DFT results

monoclinic SnCl₃F₃Si in #12 / r2SCAN+D3(BJ) / E_form -1.8 eV/atom
tetragonal CoIrNi₄Zn₂C₂ in #139 / HSE06 hybrid DFT / E_form 0.0 eV/atom
tetragonal V₃MoC₄ in #139 / r2SCAN+SOC / E_form -0.4 eV/atom
MnNi6Ga in P-6m2 / r2SCAN meta-GGA / E_form -0.2 eV/atom
orthorhombic Pb₂Sn₄BeCdTe₈ in #69 / SOGGA / E_form -0.2 eV/atom
AlB4NP4 in R3m / DFT (PBEsol) / E_form -0.1 eV/atom
tetragonal samarium oxyfluoride in #129 / SevenNet-l3i5 (machine-learned potential) / E_form -3.7 eV/atom
Ti4GaSn in P-6m2 / SevenNet-0 (machine-learned potential) / E_form -0.4 eV/atom